Computed values

promethium nickel germanide (PmNi3Ge2) in P6/mmm; DFT (r2SCAN); energy of formation -0.51 eV per atom
NaS4SbSr2 in Cm; r2SCAN+rVV10; energy of formation -1.64 eV per atom
B2CN in Pmma; DFT (r2SCAN); energy of formation -0.49 eV per atom
Cd4LuMg2NaTe8 in P-3m1; r2SCAN+rVV10; energy of formation -0.86 eV per atom